Calculated properties

ferroelectric orthorhombic hafnia, scandium–titanium defect pair (Sc_Hf–Ti_Hf), charge 0, spin 1/2, about C1 symmetry, nucleus: O with 1 Ti at 2.03 Å, 1 Hf at 2.30 Å and 1 Sc at 2.38 Å, with the most spin; PBEsol on HSE06 geometries (remark: a lower, rearranged state exists; the electron may be partly the host's own); isotropic hyperfine interaction with the oxygen-17 nucleus -24.0 MHz; uniaxial hyperfine constant b of the oxygen-17 nucleus (A∥ = a + 2b) -86.6 MHz; ¹⁷O NQCC -8.30 MHz; integrated spin magnetization in the atom's Voronoi volume 0.588 electrons
monoclinic zirconium dioxide, platinum atom occupying a zirconium lattice site, charge +1, spin 1/2, about C1 symmetry, nucleus: O with 3 Zr at 2.03 to 2.18 Å, 3.01 Å from the atom with the most spin; HSE06 hybrid DFT; isotropic hyperfine interaction with the oxygen-17 nucleus -2.38 MHz; uniaxial hyperfine constant b of the oxygen-17 nucleus (A∥ = a + 2b) -2.81 MHz; ¹⁷O NQCC -0.91 MHz; electric field gradient asymmetry parameter 0.64; integrated spin magnetization in the atom's Voronoi volume 0.015 electrons; net p-electron spin within the atom's projector augmented-wave sphere 0.014 electrons